When HNiO2 (#63) is calculated with r²SCAN, the ΔEf is -1.01 eV per atom. In experiments on HNiO2 (phase not stated), the formation enthalpy is -1.014 eV/atom (298 K). We ran PET-MAD-S 1.6 (machine-learned potential) on KNi2Se2 (I4/mmm) (remark: without LO-TO splitting) and found that its ω_max(Γ) is 219 1/cm. We ran PBE+D3(BJ) on Tl2Al2SSe3 (#156) (-2.4% uniaxial deformation along [1-100]) (remark: doubtful) and found that its hole effective mass (harmonic mean over directions) is 0.387 mₑ. When Ta2Nb2CN3 (I4/mmm) (at 2.5 GPa) is calculated with LAK, the density of states within about 0.2 eV of the Fermi energy is 0.448 states/eV per atom. When ZnSnGe2O7 (#5) is calculated with mBJ, the hole effective mass (harmonic mean over directions) is 2.485 mₑ. We ran rSCAN on Li2AuBi (#216) (under an applied pressure of 5 GPa) and found that its calculated E_gap is 0.00 eV. We ran PBE on LaPb2TaO6 (#148) and found that its ΔEf is -2.31 eV per atom. When NiAs-type BaO (P63/mmc) (-0.5% biaxial strain in the (0001) plane) is calculated with r²SCAN, the energy difference ΔE with respect to the unstrained lattice is 0.530 meV/atom and the ⟨σ∥⟩ (tension positive) is -0.834 GPa. When ordered NbW0.75Mo0.25 (#6) ((001) biaxial strain, ε = -4.5%) is calculated with PET-MAD-S 1.6 (machine-learned potential), the energy difference ΔE with respect to the unstrained lattice is 59.06 meV/atom and the ⟨σ∥⟩ (tension positive) is -13.38 GPa. We ran r²SCAN on B3V3N8 (P-6) (-4.5% uniaxial strain along [1-100]) and found that its c-axis lattice parameter is 2.888 Å, its density is 3.695 g/cc, its mean nearest-neighbour (NN) spacing is 1.621 Å, its shortest V nearest-neighbour distance is 1.736 Å, its longest center-to-vertex distance in the V coordination polyhedron is 1.852 Å and its mean transverse strain ε_trans is 1.587 %. When ordered Ga0.5Al0.5N (#156) (under biaxial strain of +3% in the (0001) plane, other dimensions fixed) is calculated with PBEsol, the lowest zone-center optical phonon frequency (negative if imaginary) is 187.0 1/cm. We ran r²SCAN on Co2GaAl (P4/mmm) (+2% uniaxial strain along [110]) and found that its calculated E_gap is 0.00 eV. When NiAs-type SnCu (#194) (-4.5% [0001] uniaxial strain, lateral dimensions fixed) is calculated with LDA, the density of states within about 0.2 eV of the Fermi energy is 0.288 states/eV per atom, the average band velocity magnitude at EF is 12.30 10⁵ m/s and the uniaxial tensile stress (negative in compression) is -11.27 GPa. When Sn3Pb3Si2 (#156) is calculated with PBE, the density is 6.199 g/cc, the mean nearest-neighbour (NN) spacing is 2.795 Å, the length of lattice vector a is 4.577 Å, the c-axis lattice parameter is 15.27 Å and the ⟨dNN⟩ (Pb site, 4-fold coordination) is 2.840 Å. We ran GFN1-xTB (tight binding) on ordered Si0.125Ge0.875 (#215) and found that its shear modulus (VRH average) is 34.74 GPa, its isotropic Young's modulus in the Voigt–Reuss–Hill (VRH) scheme is 89.36 GPa, its C11 is 105.3 GPa, its C12 is 51.72 GPa and its C44 is 41.36 GPa. When TiCo (#129) is calculated with vdW-DF2, the net magnetization is 0.48 μB/atom.